* reaction of adsorbed cyclo[CCHCHCHCHCH] with adsorbed O to adsorbed cyclo[CCCHCHCHCH] and OH on Ru(10-15): rev-vdW-DF2 C-H bond length in the transition state (breaking bond) 1.40 Å, H-O bond length in the transition state (forming bond) 1.35 Å, magnitude of the TS imaginary frequency with the slab atoms held fixed 1557 cm-1, net adsorbate charge at the transition state from Bader analysis -1.31 e, change in forward activation energy on including zero-point energy -0.15 eV
* reaction of adsorbed cyclo[CH2CHCHCHCH2CHCHCH] with adsorbed O to adsorbed cyclo[CCHCH2CHCHCHCH2CH] and OH on Rh(111): rev-vdW-DF2 C-H bond length in the transition state (breaking bond) 1.48 Å, H-O bond length in the transition state (forming bond) 1.25 Å, magnitude of the TS imaginary frequency with the slab atoms held fixed 1609 cm-1, net adsorbate charge at the transition state from Bader analysis -0.89 e, change in forward activation energy on including zero-point energy -0.16 eV